Hf2AlSi2 (Immm), neutral Si vacancy, 30-atom cell by DFT-HSE06 → density of states within about 0.4 eV of the Fermi level 0.286 states/eV per atom
monoclinic AgSbSe$_{3}$(100) slab (C2/m), 6.8 Å film by DFT (LDA) (remark: doubtful) → work function 5.50 eV
cubic MnRuCoSn(110) slab (F$\bar{4}$3m), 4.3 Å film by N12 → work function 4.17 eV
orthorhombic K$_{2}$Pd$_{3}$Se$_{4}$(110) slab (Fmmm), 5.5 Å film by HISS → electron affinity 3.59 eV
orthorhombic LiRuO$_{3}$(001) slab (Pnma), 10.0 Å film by MACE-MPA-0 (machine-learned potential) → surface energy 0.87 J/m²
triclinic Si$_{4}$As$_{3}$NO$_{2}$ (P1) by DFT-HSE06 → volume 18.0 Å³ per atom
monoclinic Y$_{5}$Ru$_{2}$O$_{12}$ (C2/m) by DFT-r2SCAN → net moment 0.26 μB per atom
monoclinic ScGaO$_{3}$ (C2/c) by DFT-HSE06 → computed widest gap near the Fermi level 5.296 eV, computed gap between filled and empty levels 5.296 eV
Cd2HgSSe2 (Cmc21) by r2SCAN+D3(BJ)-ATM → computed band gap 0.70 eV
orthorhombic AgCa2N (Cmcm), (001) facet, film thickness 14.6 Å by HISS → computed band gap 0.00 eV
titanium(II) bromide (TiBr$_{2}$), atomically thin sheet by DFT-r2SCAN → electron affinity 4.11 eV
tetragonal FeCo$_{5}$Al$_{4}$ (P4/mmm) by DFT-PBEsol → net moment 0.51 μB per atom
trigonal ZrTi$_{2}$N$_{3}$ (P$\bar{3}$m1), C substituting for N (site 2 of 4), 1 in 24 by DFT-PBEsol → density of states within about 0.4 eV of the Fermi level 0.366 states/eV per atom
orthorhombic Ta$_{5}$W$_{6}$Mo(001) slab (Immm), 13.5 Å film by DFT (LDA) → work function 4.56 eV
CaBi2O6 (P-31m), (11-20) surface, 11.1 Å film by TPSS → ionization potential 7.15 eV
GaAl5P6 (R3), neutral Al vacancy (site 2 of 3), 48-atom cell, from the pure elements by DFT (LDA) (remark: doubtful: it includes the strain energy of another functional's geometry) → defect formation energy 5.40 eV
LaTiGe (P4/nmm), (100) surface, 4.1 Å film by DFT-r2SCAN → density of states within about 0.2 eV of the Fermi level 0.609 states/eV per atom, spin polarisation near the Fermi level -12.31 %, largest spin moment on one atom 0.887 μB
Mg$_{3}$RhCu$_{2}$, (110) thin film, about 9 Å thick, with Ag for the outermost Mg by DFT-PBEsol → mean distance to the nearest neighbour 2.605 Å, height between the outermost atoms 6.621 Å, distance from a replaced site to the nearest atom of the rest of the film 2.621 Å
γ-indium(II) selenide, Ti substituting for Se (site 1 of 2), 1 in 14 by RS-DDH → computed widest gap near the Fermi level 1.586 eV, computed gap between filled and empty levels 1.586 eV [observed: undoped InSe (γ, R3m): band gap 1.25 eV (single crystal, 298 K, PL peak energy, exfoliated multilayer flake about 20 nm thick, photoluminescence)]
tetragonal La$_{8}$As$_{4}$Sb$_{3}$P (I4/mmm) by PET-MAD-S 1.6 (machine-learned potential) → transverse speed of sound in a polycrystal 2.532 km/s, elastic Debye temperature 265.1 K
cubic Sc$_{2}$IrAg (Fm$\bar{3}$m) by DFT-r2SCAN → lattice constant a 6.599 Å
BaPtNiAl5 (Imm2), (100) surface, 10.3 Å film by mBEEF → work function 3.85 eV
MgZnTe2 (Pna21), (100) surface, 11.4 Å film by DFT (LDA) → computed smallest direct gap 1.928 eV
orthorhombic Ni$_{4}$Zn$_{3}$Ga (Pmma), neutral vacancy on the Ga sublattice, 32-atom cell, from the pure elements by DFT (LDA) (remark: doubtful: it includes the strain energy of another functional's geometry) → defect formation energy 2.90 eV
orthorhombic Cd$_{5}$ZnSTe$_{5}$ (Pmm2), neutral vacancy on the Cd sublattice (site 3 of 5), 24-atom cell, from the pure elements by DFT-PBEsol → defect formation energy 2.37 eV
monoclinic B$_{3}$NPAs(010) slab (Cm), 8.9 Å film by optB88-vdW (remark: doubtful: it includes the strain energy of another functional's geometry) → surface energy -0.06 J/m²
ZnAl (P4/nmm), (100) surface, 4.2 Å film by optB88-vdW (remark: doubtful: it includes the strain energy of another functional's geometry) → surface energy 0.90 J/m²
rhombohedral zirconium disulphide (ZrS$_{2}$) (R$\bar{3}$m), atomically thin sheet, 3 layers by HISS → mean electron mass 0.48 electron masses
K$_{2}$CdGeSe$_{4}$, (100) thin film, about 8 Å thick (on the ordered crystal's own axes), with S for the outermost Se by DFT (LDA) → ionization potential 5.77 eV
MnFe (P-6m2), Mo substituting for Fe, 1 in 18 by SevenNet-l3i5 (machine-learned potential) → substitution energy 0.21 eV
trigonal YZr$_{3}$Al$_{8}$ (P3m1), vanadium substituting for Zr (next to 12 Al, 3 Y and 1 Zr), 1 in 9 by DFT-PBEsol → density of states within about 0.4 eV of the Fermi level 0.427 states/eV per atom, spin polarisation near the Fermi level -0.30 %, net spin moment of the cell 2.16 μB, largest spin moment on one atom 1.864 μB
tetragonal Zr$_{3}$RuFe$_{2}$ (P4/mmm) by HISS (remark: doubtful: the cells may be in different spin or electronic states, so their differences needn't come from the stated change) → density of states within about 0.2 eV of the Fermi level 0.298 states/eV per atom, spin polarisation near the Fermi level 23.77 %, largest spin moment on one atom 1.683 μB